[r²SCAN] Ca-Al compound Ca3Al2 in C2/c: Vzz(Al) = -1.66 ×10²¹ V/m², Al quadrupolar asymmetry parameter ηQ = 0.89, abs(CQ) for Al = 5.89 MHz, Al NQR frequency ν_NQR (highest line) = 1.59 MHz
[r²SCAN] Y-Mg-Cu compound YMg3Cu in Cmmm: Vzz(Y) = 1.32 ×10²¹ V/m², Y quadrupolar asymmetry parameter ηQ = 0.27, Vzz(Cu) = 1.35 ×10²¹ V/m², Cu quadrupolar asymmetry parameter ηQ = 0.84, abs(CQ) for Cu = 7.18 MHz, Cu NQR frequency ν_NQR (highest line) = 3.99 MHz